Calculated properties

| formula | space group | method | calculated widest gap near the Fermi level [eV] | calculated gap between filled and empty levels [eV] |
|---|---|---|---|---|
| Al3As5B2 | #119 | DFT (r2SCAN) | 0.847 | 0.847 |
| Be3CdZn3S7 | R3m | DFT (r2SCAN) | 2.386 | 2.386 |